Q: What does r²SCAN with HSE06 band edges give for antisite Ta on the Mg sublattice in corundum-type Mg4O9Ta2 (crystallographic site 4d, x/a = 1/3, y/b = 2/3, z/c = 0.31)?
A: The FWHM at 300 K of the luminescence from hole capture by a centre of charge +2 is 0.74 eV.

Q: What does r²SCAN+rVV10 give for AgBHg2Se4(102) surface in I-4 (Se-terminated, with AgHg2BSe2 beneath, from the bulk band edges)?
A: The conduction band minimum below the vacuum level is 5.33 eV.

Q: What does DFT (r2SCAN) give for Co2Ga3Mn(100) surface in P4/mmm (terminated by half a plane of MnCo2, with 3 Ga beneath)?
A: The mean in-plane tensile surface stress is 0.6 N/m.

Q: What does hybrid DFT (HSE06) give for interstitial W diffusion in GaN (gallium mononitride) (q=+2, unpaired electrons: 2) (remark: this method missed its lab check)?
A: The migration energy barrier E_m within the (0 0 1) plane is 1.10 eV.

Task: estimate the r²SCAN with HSE06 band edges result for antisite Dy on the Nb sublattice in scheelite-type dysprosium orthoniobate.
Answer: PL band width W(300 K) for electron capture by the +2 state 0.99 eV

Task: estimate the HSE06 on a learned potential's paths result for Ba migration by the vacancy mechanism in BaNiO2 in Cmcm (charge: 2, path: the easiest).
Answer: migration barrier 1.53 eV

Task: estimate the r²SCAN with HSE06 band edges result for F substituting for O in zircon (ZrSiO4).
Answer: (+1/0) donor level above the valence band 5.27 eV and (+1/0) donor level below the conduction band 1.17 eV

Q: What does DFT (r2SCAN) give for filled skutterudite Fe4P12U(310) surface (P-terminated, with 2 P, 2 Fe (out of UFe2), 2 P, P and P beneath)?
A: The workfunction is 4.99 eV.

Task: estimate the PBE0 result for F in an interstitial position next to H in an interstitial position in InGaZnO4 (indium gallium zinc oxide) in P2/m (long-range-ordered alloy) (remark: F_i–H_i(+2) is lower with its parts further apart; the host may rearrange around F_i–H_i(+2)).
Answer: (+2/+1) double donor level above the valence band 0.42 eV

Task: estimate the DFT (r2SCAN) result for Ni3O16P4Sn(001) surface in Pm (O-terminated, with P, O, 2 O, Ni, Ni, 2 O, O, P, O, O, P, O, 2 O and Sn beneath, from the bulk band edges) (remark: The electron affinity lies outside the usual range, so it may be wrong).
Answer: ionization potential (IP) 9.04 eV

Task: estimate the hybrid DFT (HSE06) result for a substitutional C dopant next to F in an interstitial position in Si (elemental silicon).
Answer: E_b (Fermi energy at the valence band edge, > 0 is attractive) 0.42 eV, E_b (Fermi energy at mid-gap, > 0 is attractive) 0.42 eV, E_b (Fermi energy at the conduction band edge, > 0 is attractive) 0.31 eV and E_b (neutral pair from neutral constituents, > 0 is attractive) 0.55 eV

Q: What does DFT (r2SCAN) give for ordered LiTa0.125Nb0.875O3 in R3?
A: The calculated electronic band gap E_g with SOC included is 3.96 eV.